Relaxed structures from a DFT study of these cases:
- interstitial B in NbAl3 (I4/mmm)
- a neutral Al vacancy in NbAl3 (I4/mmm); the lowest of the inequivalent Al sites
- B trapped at a vacancy of Al in NbAl3 (I4/mmm); the lowest of the inequivalent Al sites
- a neutral Nb vacancy in NbAl3 (I4/mmm)
- B trapped at a vacancy of Nb in NbAl3 (I4/mmm); B next to 4 Al and 1 Nb
- B migration by the interstitial mechanism in NbAl3 (I4/mmm)

They can include metastable forms, forms that only their symmetry keeps from distorting, and reference structures, such as a clean host or a free molecule. Many lattices were held, and may come from another functional. Learned potentials proposed many of the starting structures, and made any amorphous part.

A supercell (81 Al, 1 B and 27 Nb atoms), relaxed in r2SCAN:
109
Lattice="0 -11.5035 0 -11.5035 0 0 5.7518 -5.7518 -12.8684" pbc="T T T"
Al -5.751 -15.338 -10.72
Al -1.917 -15.338 -10.711
Al 1.917 -15.338 -10.721
Al -3.825 -13.437 -10.712
Al -0.009 -13.437 -10.712
Al 3.834 -13.419 -10.722
Al -5.703 -11.513 -10.719
Al -1.917 -11.522 -10.709
Al 1.869 -11.513 -10.719
Al -3.793 -9.586 -10.703
Al -0.041 -9.586 -10.703
Al 3.835 -9.586 -10.691
Al -5.703 -7.659 -10.719
Al -1.917 -7.651 -10.708
Al 1.869 -7.659 -10.719
Al 3.835 -5.754 -10.722
Al -3.825 -5.735 -10.712
Al -0.009 -5.735 -10.712
Nb 3.835 -15.338 -8.586
Al -5.75 -13.42 -8.578
Al -1.917 -13.428 -8.56
Al 1.916 -13.42 -8.577
Nb -3.826 -11.512 -8.568
Nb -0.008 -11.511 -8.568
Nb 3.834 -11.493 -8.61
Al -5.732 -9.586 -8.578
Al -1.917 -9.586 -8.564
Al 1.898 -9.586 -8.577
Nb -3.826 -7.661 -8.568
Nb -0.008 -7.661 -8.568
Nb 3.835 -7.68 -8.61
Al -5.75 -5.753 -8.578
Al 1.916 -5.753 -8.577
Al -1.917 -5.744 -8.56
Nb -3.834 -3.835 -8.568
Nb 0 -3.834 -8.568
Al -7.669 -9.586 -6.452
Al -7.669 -13.417 -6.445
Al -3.836 -13.422 -6.429
Al 0.002 -13.422 -6.429
Al -5.749 -11.502 -6.442
Al -1.917 -11.507 -6.426
Al 1.915 -11.502 -6.442
Al -3.831 -9.586 -6.43
Al -0.003 -9.586 -6.43
Al -5.749 -7.67 -6.442
Al -1.917 -7.665 -6.426
Al 1.916 -7.671 -6.442
Al -7.669 -5.755 -6.445
Al -3.836 -5.75 -6.429
Al 0.002 -5.75 -6.429
Al -5.754 -3.835 -6.441
Al -1.917 -3.834 -6.419
Al 1.92 -3.834 -6.44
Nb -9.578 -13.413 -4.303
Nb -5.76 -13.412 -4.303
Al -7.669 -11.496 -4.311
Al -3.836 -11.505 -4.293
Al 0.002 -11.505 -4.293
Nb -5.751 -9.586 -4.303
Nb -1.917 -9.586 -4.284
Nb 1.917 -9.586 -4.303
Al -7.669 -7.676 -4.311
Al -3.836 -7.668 -4.293
Al 0.002 -7.668 -4.293
Nb -9.577 -5.76 -4.303
Nb -5.76 -5.76 -4.303
Nb -1.917 -5.741 -4.261
Al -7.669 -3.834 -4.307
Al -3.854 -3.834 -4.293
Al 0.02 -3.835 -4.293
Nb -1.917 -1.928 -4.261
Al -9.577 -11.487 -2.158
Al -5.76 -11.487 -2.159
Al -7.669 -9.586 -2.16
Al -3.835 -9.586 -2.15
Al 0.001 -9.586 -2.15
Al -9.577 -7.685 -2.158
Al -5.761 -7.685 -2.158
Al -7.669 -5.77 -2.162
Al -3.883 -5.761 -2.152
Al 0.049 -5.761 -2.151
Al -9.545 -3.834 -2.168
Al -5.792 -3.834 -2.168
Al -1.917 -3.834 -2.179
Al -7.669 -1.899 -2.162
Al -3.882 -1.908 -2.152
Al 0.049 -1.908 -2.152
Al -1.917 -11.506 -2.148
Al -1.917 -7.667 -2.148
Nb -11.48 -11.486 -0.001
Nb -7.669 -11.475 -0.001
Nb -3.857 -11.486 -0.001
Al -9.581 -9.586 -0.001
Al -5.757 -9.586 -0.001
Al -1.917 -9.586 -0.001
Nb -11.48 -7.687 -0.001
Nb -7.668 -7.697 -0.001
Nb -3.858 -7.687 -0.001
Al -1.916 -5.869 -0.001
Al -9.532 -5.802 -0.001
Al -5.805 -5.801 -0.001
Nb -11.329 -3.836 -0.001
Nb -7.669 -3.835 -0.001
Nb -4.009 -3.832 -0.001
B -1.917 -3.835 -0.001
Al -9.532 -1.867 -0.001
Al -5.806 -1.867 -0.001
Al -1.918 -1.801 0

A supercell (80 Al, 1 B and 27 Nb atoms), relaxed in r2SCAN:
108
Lattice="0 -11.5035 0 -11.5035 0 0 5.7518 -5.7518 -12.8684" pbc="T T T"
Al -5.763 -15.351 -10.725
Al 1.929 -15.352 -10.726
Al -1.917 -15.345 -10.733
Al -3.841 -13.421 -10.733
Al 0.007 -13.421 -10.733
Al 3.835 -13.421 -10.724
Al -5.763 -11.491 -10.725
Al -1.917 -11.498 -10.733
Al 1.929 -11.491 -10.725
Al -3.847 -9.575 -10.725
Al 0.014 -9.575 -10.725
Al 3.835 -9.556 -10.717
Al -5.781 -7.67 -10.719
Al -1.917 -7.67 -10.724
Al 1.947 -7.669 -10.718
Al -3.847 -5.763 -10.725
Al 0.014 -5.763 -10.726
Al 3.835 -5.783 -10.718
Al -5.753 -13.421 -8.579
Al -1.917 -13.421 -8.594
Al 1.919 -13.421 -8.579
Nb -7.669 -11.504 -8.577
Nb -3.838 -11.501 -8.588
Nb 0.004 -11.5 -8.588
Al -5.755 -9.584 -8.574
Al -1.917 -9.586 -8.579
Al 1.921 -9.583 -8.574
Nb -7.669 -7.67 -8.554
Nb -3.835 -7.669 -8.577
Nb 0.001 -7.669 -8.577
Al -5.755 -5.755 -8.575
Al -1.917 -5.753 -8.579
Al 1.921 -5.755 -8.574
Nb -3.838 -3.838 -8.588
Nb 0.004 -3.839 -8.588
Nb 3.835 -3.835 -8.577
Al -7.669 -13.421 -6.433
Al -3.834 -13.421 -6.442
Al 0.001 -13.421 -6.442
Al -5.751 -11.504 -6.433
Al -1.917 -11.504 -6.442
Al 1.917 -11.504 -6.433
Al -7.669 -9.587 -6.424
Al -3.834 -9.587 -6.433
Al 0 -9.587 -6.433
Al -5.751 -7.67 -6.425
Al -1.917 -7.67 -6.433
Al 1.917 -7.67 -6.425
Al -7.668 -5.752 -6.424
Al -3.834 -5.752 -6.433
Al 0 -5.753 -6.433
Al -5.751 -3.835 -6.433
Al -1.917 -3.836 -6.442
Al 1.918 -3.835 -6.433
Nb -1.917 -13.421 -4.312
Al -7.669 -11.505 -4.287
Al -3.831 -11.507 -4.292
Al -0.003 -11.507 -4.292
Nb -9.589 -9.59 -4.278
Nb -5.748 -9.591 -4.278
Nb -1.917 -9.587 -4.289
Al -7.669 -7.67 -4.273
Al -3.833 -7.67 -4.287
Al -0.001 -7.67 -4.287
Nb -1.917 -5.752 -4.289
Nb -9.589 -5.749 -4.279
Nb -5.748 -5.749 -4.278
Al -7.669 -3.834 -4.287
Al -3.831 -3.832 -4.292
Al -0.003 -3.832 -4.292
Nb -5.751 -1.918 -4.289
Nb 1.917 -1.918 -4.289
Al -9.599 -11.515 -2.141
Al -5.738 -11.515 -2.141
Al -1.917 -11.534 -2.149
Al -7.668 -9.594 -2.134
Al -3.823 -9.6 -2.141
Al -0.011 -9.6 -2.141
Al -9.592 -7.67 -2.133
Al -5.745 -7.67 -2.133
Al -1.917 -7.67 -2.143
Al -7.669 -5.746 -2.133
Al -3.823 -5.739 -2.141
Al -0.011 -5.739 -2.141
Al -9.599 -3.824 -2.141
Al -5.738 -3.824 -2.141
Al -1.917 -3.805 -2.149
Al -7.669 -1.918 -2.143
Al -3.804 -1.918 -2.149
Al -0.03 -1.918 -2.148
Al -9.609 -9.609 0.001
Al -5.729 -9.609 0.001
Al -1.916 -9.601 0.001
Nb -7.669 -7.67 0.001
Nb -3.826 -7.669 0.001
Nb -0.007 -7.67 0.001
Al -9.609 -5.729 0.001
Al -5.729 -5.729 0.001
Al -1.916 -5.738 0.001
Nb -7.669 -3.827 0.001
Nb -3.745 -3.746 0.001
Nb -0.089 -3.746 0.001
Al -9.6 -1.918 0.001
Al -5.737 -1.918 0.001
B -1.916 -1.916 0
Nb -3.745 -0.089 0.001
Nb -0.089 -0.089 0.001
Nb -7.669 -0.008 0.001

A supercell (81 Al, 1 B and 26 Nb atoms), relaxed in r2SCAN:
108
Lattice="0 -11.5035 0 -11.5035 0 0 5.7518 -5.7518 -12.8684" pbc="T T T"
Al -5.752 -15.323 -10.735
Al -1.898 -15.33 -10.729
Al 1.9 -15.331 -10.729
Al -3.816 -13.385 -10.735
Al 0.001 -13.407 -10.72
Al 3.818 -13.386 -10.735
Al -5.751 -11.486 -10.716
Al -1.907 -11.494 -10.722
Al 1.909 -11.495 -10.721
Al -3.816 -9.582 -10.735
Al 0 -9.587 -10.712
Al 3.818 -9.582 -10.735
Al -5.751 -7.714 -10.722
Al -1.903 -7.689 -10.728
Al 1.903 -7.69 -10.728
Al -3.791 -5.764 -10.746
Al 0.001 -5.76 -10.702
Al 3.791 -5.763 -10.745
Nb -3.842 -15.345 -8.626
Nb 3.844 -15.346 -8.626
Al -5.751 -13.407 -8.597
Al -1.919 -13.421 -8.58
Al 1.92 -13.421 -8.58
Nb -3.828 -11.502 -8.572
Nb 0 -11.503 -8.557
Nb 3.83 -11.501 -8.572
Al -5.751 -9.59 -8.598
Al -1.917 -9.585 -8.569
Al 1.918 -9.585 -8.569
Nb -3.835 -7.668 -8.593
Nb 0.001 -7.678 -8.555
Nb 3.837 -7.667 -8.594
Al -5.751 -5.759 -8.627
Al -1.912 -5.756 -8.585
Al 1.913 -5.756 -8.584
Nb 0.001 -3.83 -8.568
Al -5.751 -3.84 -6.454
Al -7.666 -13.419 -6.439
Al -3.837 -13.419 -6.439
Al 0.001 -13.416 -6.428
Al -5.751 -11.503 -6.438
Al -1.914 -11.504 -6.422
Al 1.915 -11.504 -6.422
Al -7.665 -9.588 -6.43
Al -3.837 -9.588 -6.431
Al 0.001 -9.591 -6.413
Al -5.751 -7.664 -6.438
Al -1.914 -7.668 -6.428
Al 1.915 -7.667 -6.428
Al -7.666 -5.752 -6.445
Al -3.837 -5.752 -6.445
Al 0.001 -5.751 -6.428
Al -1.913 -3.837 -6.436
Al 1.915 -3.836 -6.436
Nb -5.751 -13.429 -4.312
Al -7.663 -11.508 -4.282
Al -3.839 -11.508 -4.283
Nb -5.751 -9.581 -4.298
Al -7.671 -7.669 -4.287
Al -3.832 -7.669 -4.286
Al 0.001 -7.655 -4.27
Nb -5.751 -5.751 -4.309
Nb -9.58 -5.75 -4.294
Nb -1.922 -5.749 -4.294
Al -7.669 -3.833 -4.298
Al -3.834 -3.833 -4.298
Al 0.001 -3.838 -4.27
Nb -9.586 -1.916 -4.273
Nb -1.916 -1.916 -4.273
Al 0.001 -11.51 -4.24
Nb -9.594 -9.594 -4.24
Nb -1.908 -9.594 -4.241
Al -5.751 -11.512 -2.165
Al 0.001 -5.734 -2.151
Al -5.752 -3.835 -2.154
Al -9.543 -11.516 -2.121
Al -1.961 -11.515 -2.122
Al -7.65 -9.578 -2.137
Al -3.852 -9.579 -2.138
Al 0 -9.571 -2.132
Al -5.751 -7.655 -2.147
Al -9.567 -7.633 -2.131
Al -1.934 -7.634 -2.131
Al -7.659 -5.742 -2.145
Al -3.843 -5.743 -2.146
Al -9.568 -3.83 -2.132
Al -1.934 -3.83 -2.132
Al 0 -1.962 -2.145
Al -7.654 -1.937 -2.138
Al -3.848 -1.938 -2.138
B -11.502 -10.021 0.001
Al -9.492 -9.633 0.001
Al -5.751 -9.576 0.001
Al -2.01 -9.633 0.001
Nb -7.65 -7.654 0.001
Nb -3.852 -7.654 0.001
Nb 0 -7.605 0.001
Al -9.571 -5.734 0.001
Al -5.751 -5.733 0.001
Al -1.931 -5.733 0.001
Nb -7.67 -3.826 0.001
Nb -3.832 -3.825 0.001
Nb 0 -3.814 0.001
Al -5.751 -1.947 0.001
Al -9.652 -1.822 0.001
Al -1.851 -1.822 0.001
Nb -7.613 -0.031 0.001
Nb -3.888 -0.031 0.001

A supercell (81 Al, 1 B and 26 Nb atoms), relaxed in r2SCAN:
108
Lattice="0 -11.5035 0 -11.5035 0 0 5.7518 -5.7518 -12.8684" pbc="T T T"
Al -4.225 -15.729 -12.84
Al 4.219 -15.722 -12.84
Al -4.218 -7.285 -12.841
Al 4.222 -7.282 -12.841
B -5.751 -5.75 -11.765
Al -1.939 -15.349 -10.762
Al 1.939 -15.348 -10.761
Al -3.844 -13.444 -10.762
Al 3.844 -13.442 -10.761
Al -3.844 -9.566 -10.761
Al 3.845 -9.565 -10.762
Al -1.938 -7.66 -10.761
Al 1.94 -7.659 -10.762
Al 0 -13.433 -10.747
Al -5.752 -11.504 -10.725
Al -1.928 -11.505 -10.747
Al 1.929 -11.504 -10.747
Al 0.001 -9.576 -10.747
Al 0 -5.752 -10.725
Al -5.752 -15.328 -10.618
Al -5.751 -7.679 -10.621
Al -3.824 -5.752 -10.619
Al 3.825 -5.752 -10.62
Nb 0 -15.337 -8.582
Al -5.751 -13.413 -8.561
Al -1.918 -13.422 -8.608
Al 1.918 -13.422 -8.608
Nb -3.833 -11.504 -8.582
Nb 0 -11.504 -8.598
Nb 3.833 -11.504 -8.582
Al -5.752 -9.595 -8.562
Al -1.918 -9.586 -8.61
Al 1.918 -9.586 -8.609
Nb -7.673 -7.674 -8.554
Nb -3.829 -7.675 -8.554
Nb 0 -7.671 -8.582
Al -1.909 -5.752 -8.562
Al 1.909 -5.752 -8.562
Nb -7.674 -3.83 -8.554
Nb -3.829 -3.83 -8.553
Al -5.751 -5.752 -8.497
Al 0 -13.421 -6.456
Al -1.917 -11.504 -6.456
Al 1.917 -11.504 -6.456
Al 0 -9.587 -6.456
Al -7.67 -13.417 -6.437
Al -3.834 -13.418 -6.437
Al -5.751 -11.504 -6.432
Al -7.669 -9.59 -6.437
Al -3.833 -9.591 -6.437
Al -5.751 -7.677 -6.411
Al -1.913 -7.671 -6.437
Al 1.914 -7.67 -6.437
Al -7.676 -5.752 -6.41
Al -3.827 -5.753 -6.411
Al 0 -5.753 -6.432
Al -5.752 -3.828 -6.41
Al -1.914 -3.835 -6.437
Al 1.914 -3.834 -6.437
Nb -1.916 -13.42 -4.304
Nb 1.916 -13.42 -4.304
Al -7.661 -11.504 -4.285
Al -3.842 -11.504 -4.285
Al 0 -11.504 -4.28
Nb -5.751 -9.584 -4.298
Nb -1.915 -9.588 -4.304
Nb 1.916 -9.588 -4.305
Al -7.672 -7.673 -4.268
Al -3.831 -7.672 -4.266
Al 0 -7.661 -4.285
Nb -5.752 -5.753 -4.275
Nb -1.92 -5.752 -4.298
Nb 1.921 -5.752 -4.298
Al -7.671 -3.832 -4.267
Al -3.831 -3.832 -4.268
Al 0 -3.843 -4.285
Nb -5.752 -1.921 -4.298
Al -9.553 -11.504 -2.225
Al -5.752 -11.504 -2.163
Al -1.949 -11.505 -2.225
Al 0 -9.554 -2.225
Al 0 -5.752 -2.162
Al 0 -1.95 -2.224
Al -7.678 -9.586 -2.125
Al -3.825 -9.586 -2.126
Al -9.585 -7.679 -2.125
Al -5.752 -7.677 -2.132
Al -1.917 -7.679 -2.126
Al -7.676 -5.752 -2.133
Al -3.828 -5.752 -2.132
Al -9.586 -3.826 -2.126
Al -5.752 -3.829 -2.133
Al -1.918 -3.826 -2.126
Al -7.677 -1.918 -2.126
Al -3.825 -1.919 -2.125
Nb -7.672 -11.504 -0.019
Nb -3.831 -11.504 -0.019
Al -5.752 -9.589 -0.005
Nb -7.692 -7.693 -0.005
Nb -3.81 -7.693 -0.005
Nb 0 -7.672 -0.019
Al -9.588 -5.752 -0.006
Al -5.752 -5.753 -0.009
Al -1.915 -5.752 -0.005
Nb -7.692 -3.812 -0.005
Nb -3.811 -3.812 -0.005
Nb 0 -3.831 -0.019
Al -5.751 -1.916 -0.006

A supercell (81 Al, 1 B and 26 Nb atoms), relaxed in r2SCAN:
108
Lattice="0 -11.5035 0 -11.5035 0 0 5.7518 -5.7518 -12.8684" pbc="T T T"
Al -5.741 -15.315 -10.723
Al -1.908 -15.33 -10.741
Al 1.918 -15.336 -10.736
Al -3.827 -13.411 -10.741
Al 0.001 -13.423 -10.731
Al 3.83 -13.419 -10.735
Al -5.764 -11.488 -10.713
Al -1.92 -11.502 -10.731
Al 1.914 -11.506 -10.72
Al -3.833 -9.585 -10.736
Al -0.003 -9.589 -10.72
Al 3.817 -9.573 -10.727
Al -1.916 -7.673 -10.735
Al 1.93 -7.687 -10.727
Al 0.016 -5.764 -10.714
Al -3.811 -5.74 -10.723
Al -5.765 -7.711 -10.627
Al 3.792 -5.765 -10.627
Nb -3.834 -15.337 -8.592
Nb 3.842 -15.342 -8.595
Al -5.747 -13.414 -8.594
Al -1.917 -13.42 -8.595
Al 1.921 -13.422 -8.582
Nb -3.834 -11.495 -8.58
Nb 0.001 -11.502 -8.575
Nb 3.829 -11.505 -8.572
Al -1.919 -9.582 -8.582
Al 1.917 -9.587 -8.578
Nb -7.67 -7.67 -8.569
Nb -3.839 -7.662 -8.595
Nb -0.001 -7.674 -8.572
Al -5.748 -5.748 -8.568
Al -1.911 -5.747 -8.594
Nb 0.008 -3.834 -8.58
Al -5.757 -9.597 -8.547
Al 1.907 -5.756 -8.546
Al -7.664 -13.416 -6.433
Al -3.836 -13.422 -6.446
Al 0.001 -13.417 -6.447
Al -5.754 -11.506 -6.434
Al -1.913 -11.502 -6.447
Al 1.917 -11.502 -6.434
Al -7.67 -9.588 -6.421
Al -3.835 -9.587 -6.434
Al 0.001 -9.586 -6.434
Al -5.75 -7.665 -6.42
Al -1.913 -7.664 -6.433
Al 1.915 -7.67 -6.421
Al -7.665 -5.75 -6.42
Al -3.835 -5.75 -6.433
Al -0.002 -5.754 -6.433
Al -5.75 -3.835 -6.433
Al -1.919 -3.836 -6.446
Al 1.916 -3.835 -6.433
Nb -1.918 -13.422 -4.298
Al -7.663 -11.499 -4.273
Al -3.845 -11.508 -4.32
Al 0.004 -11.499 -4.299
Nb -9.586 -9.585 -4.275
Nb -5.744 -9.586 -4.287
Nb -1.91 -9.59 -4.272
Al -7.669 -7.669 -4.272
Al -3.831 -7.671 -4.285
Al 0.004 -7.662 -4.273
Nb -5.751 -5.75 -4.292
Nb -1.922 -5.753 -4.295
Nb -9.586 -5.743 -4.287
Al -7.671 -3.83 -4.285
Al -3.835 -3.835 -4.289
Al -0.005 -3.845 -4.32
Nb -9.591 -1.91 -4.272
Nb -5.753 -1.922 -4.295
Al -5.736 -11.516 -2.153
Al -1.96 -11.516 -2.241
Al -0.013 -5.736 -2.153
Al -0.013 -1.96 -2.24
Al -9.563 -11.492 -2.145
Al -7.659 -9.578 -2.126
Al -3.833 -9.585 -2.131
Al 0.011 -9.563 -2.144
Al -9.579 -7.659 -2.126
Al -5.751 -7.671 -2.136
Al -1.922 -7.667 -2.132
Al -7.672 -5.75 -2.136
Al -3.838 -5.754 -2.147
Al -9.585 -3.833 -2.131
Al -5.755 -3.837 -2.147
Al -1.935 -3.821 -2.14
Al -7.668 -1.921 -2.132
Al -3.822 -1.935 -2.14
Al -9.668 -9.668 0.001
Al -5.727 -9.604 0.001
Al -1.845 -9.637 0.001
Nb -11.503 -7.658 0.001
Nb -7.679 -7.679 0.001
Nb -3.828 -7.678 0.001
Al -5.766 -5.765 0.001
Al -1.924 -5.764 0.001
Al -9.604 -5.727 0.001
Nb -7.679 -3.827 0.001
Nb -3.812 -3.812 0.001
Nb -0.105 -3.741 0.001
B -2.229 -2.229 0.001
Al -5.765 -1.925 0.001
Al -9.637 -1.844 0.001
Al -0.694 -0.693 0.001
Nb -3.742 -0.106 0.001
Nb -7.658 0.001 0.001
